Computed values

[HSE06] Ba2O4Sc(100) surface [I4/mmm], d_slab = 10.3 Å: work function Φ = 5.0 eV
[HSE06] CuSr2(010) surface [C2/m], d_slab = 6.4 Å (remark: doubtful): work function Φ = 2.8 eV
[PBEsol] AgAl3Ni2(110) surface [P4/mmm], d_slab = 10.2 Å: work function Φ = 4.7 eV
[LDA] LiSrP [P-6m2], (11-20) surface, 4.2 Å film (remark: doubtful): work function Φ = 2.2 eV
[r2SCAN] Y2ScIn2 [P4/mbm], (100) surface, 11.7 Å film: work function Φ = 3.3 eV
[r2SCAN] Ti3Ru [Cmcm], (010) surface, 13.3 Å film: work function Φ = 4.2 eV
[r2SCAN] LaY4Al2, (11-20) film, about 8 Å thick (on the ordered crystal's own axes), with Ga for the outermost Al: work function Φ = 3.4 eV
[WC] AuCu2NiSn2 [C2/m], (100) surface, 19.5 Å film: work function Φ = 4.5 eV